Calculated properties

* MgAl3 (Cmmm, #65): r2SCAN density of states within about 0.2 eV of the Fermi level 0.346 states/eV per atom
* CsRbOs4O12 (I-4m2, #119): PBEsol volume 14.4 Å³ per atom